## orthorhombic Cl$_{5}$FeTl$_{3}$ (#69), neutral vacant Tl site (14-fold site), 36-atom supercell
HSE12s results
net μ$_{spin}$ per cell: 17 μ_B
largest on-site spin moment: 3.732 μ_B

## cubic Al$_{3}$Np (#221), La substitutional on Np, 1/8 substitution
LDA results
remark: doubtful: the moment doesn't fit the electron count, so bands are partly filled on this k-mesh
net μ$_{spin}$ per cell: 5.04 μ_B
largest on-site spin moment: 3.478 μ_B

## tetragonal FeRh$_{2}$S$_{4}$ (#141), Cl substitutional on S, 1/16 substitution
HSE06 results
net μ$_{spin}$ per cell: 14.99 μ_B
largest on-site spin moment: 3.138 μ_B

## trigonal O$_{6}$PbRuTe (#149), neutral Li at an interstitial site, 27-atom supercell
LDA results
net μ$_{spin}$ per cell: 5.004 μ_B
largest on-site spin moment: 1.181 μ_B

## Sr2AlNbO6 (Fm-3m), Se substituting for Al, 1 in 4
HSE06 results
remark: doubtful
net μ$_{spin}$ per cell: 1 μ_B

## fluorite-type AmO$_{2}$, N substitutional on O, 1/16 substitution
MS-PBEl results
net μ$_{spin}$ per cell: 39 μ_B
largest on-site spin moment: 5.263 μ_B

## cubic Al$_{3}$B$_{6}$Co$_{20}$ (#225), Se substitutional on B, 1/6 substitution
r²SCAN results
remark: doubtful
net μ$_{spin}$ per cell: 23.92 μ_B

## triclinic Al$_{2}$Fe$_{3}$Si$_{3}$ (#2), Nb substitutional on Al (15-fold site), 1/8 substitution
HLE17 results
remark: doubtful
net μ$_{spin}$ per cell: 2 μ_B
largest on-site spin moment: 1.354 μ_B

## trigonal Br$_{6}$GeSbTl (#149), neutral Li at an interstitial site, 27-atom supercell
PBEsol results
remark: doubtful: the moment doesn't fit the electron count, so bands are partly filled on this k-mesh
net μ$_{spin}$ per cell: 0.735 μ_B
largest on-site spin moment: 0.076 μ_B

## FrRb3Se2 (P-4m2), neutral Fr vacancy, 24-atom cell
MS-B86bl results
net μ$_{spin}$ per cell: 1 μ_B
largest on-site spin moment: 0.077 μ_B

## trigonal AtCoO$_{6}$Ra (#149), neutral Cu at an interstitial site, 27-atom supercell
PBEsol results
net μ$_{spin}$ per cell: 0.926 μ_B
largest on-site spin moment: 0.108 μ_B

## trigonal In$_{2}$Se$_{6}$Zn$_{3}$ (#156), neutral Cu at an interstitial site, 33-atom supercell
PBE0 results
remark: doubtful
net μ$_{spin}$ per cell: 0.500 μ_B
largest on-site spin moment: 0.032 μ_B